DFT results

r²SCAN run on ClCs₄GeI₁₁Sn [Cm, no. 8] finished: energy relative to the composition-weighted average of Cs₄SnGeCl₁₂ and Cs₄SnGeI₁₂ in their R-3m forms = 6.419 meV/atom